Simulation summary

Q: What does r2SCAN give for a silicon dopant on an aluminum site (site 2 of 2) in tetragonal InGaAl₂P₄ (I-4) (substitution level 1/10)?
A: The ΔE$_{sub}$ is 2.29 eV.

Task: estimate the mBEEF result for $\mathrm{V_{Ti}}^{×}$ in tetragonal Zr$_2$TiGe$_2$ (#127) (relative to the pure elements, supercell of 30 atoms) (remark: doubtful: it includes the strain energy of another functional's geometry).
Answer: defect formation energy 2.49 eV

Q: What does MEAM (force field) give for the (001) surface of Mn2Co (I41/amd) (15.6 Å film) (remark: not the ground state)?
A: The surface energy is 1.81 J/m^2.

Q: What does r²SCAN+SOC give for $\mathrm{Hf_{Nb}}$ (14-fold site) in orthorhombic Nb$_3$N (#62) (1 out of 24) (remark: doubtful: it includes the strain energy of another functional's geometry)?
A: The ΔE$_{sub}$ is -0.37 eV.